Q: What does rev-vdW-DF2 give for atomic O on the Mo/Si-terminated tetragonal MoSi2(110) surface (1.9 O atoms/nm², most stable site)?
A: The O height above the topmost atoms of the clean surface is 1.16 Å, the nearest-neighbor O–Si distance is 1.83 Å, the nearest-neighbor O–Mo distance is 2.24 Å and the Bader charge on O is -1.49 e.

Q: What does rev-vdW-DF2 give for subsurface O interstitial at the Si-terminated TaSi₂(101̄2) surface (least tightly bound of 10 adsorbed O per cell (9.8 per nm²), incorporated at its most favorable site up to 2.15 Å into the slab, with the others kept on the surface)?
A: The O height above the topmost atoms of the clean surface is -0.90 Å, the nearest-neighbor O–Si distance is 1.65 Å, the nearest-neighbor O–Ta distance is 2.11 Å, the d(O–O) to the nearest other atom of the adlayer is 2.57 Å and the Bader charge on O is -1.45 e.